Q: What does DFT-HSE06 give for a random alloy of Bi1.8As0.2Te3 (R-3m)?
A: The energy gap Eg from the VBM to the CB valley at k ≈ (0, 0.1, 1.18) is 1.01 eV.

Task: estimate the DFT-HSE06 result for a random alloy of Bi0.733As1.267Te3 (R-3m).
Answer: gap from the valence-band maximum to the conduction-band edge at zone-boundary k = (0.5, 0, 0.5) 1.03 eV and energy gap Eg from the VBM to the CB valley at k ≈ (0.13, 0.13, 0) 1.04 eV